At the PBEsol level, vanadium interstitial migration in c-boron nitride (path: the lowest for long-range travel, charge +2) (remark: a change of spin could lower the barrier; a rival form or path lies close; not checked against measurements) shows a pressure derivative of the migration barrier, dE_m/dP of -1.5 Å3, a lowest slope of migration energy vs. tensile biaxial strain in the (001) plane among hop orientations of 50 meV/%, a dE_m/dε for in-plane biaxial strain, (001) plane (ε > 0 in tension, max. over orientations) of 61 meV/%, a minimum strain derivative of the migration barrier over orientations, uniaxial stress along [110] (tensile strain positive) of -35 meV/% and a max. dE_m/dε over orientations (uniaxial stress ∥ [110], tensile ε > 0) of 85 meV/%.